Calculated properties

compound	space group	functional	remark	ΔE_mix vs. P3 V₆NiP and P3 V₆CuP [meV per atom]
V₁₈CuNi₂P₃	P3	vdW-DF2	doubtful: it includes the strain energy of another functional's geometry	-0.534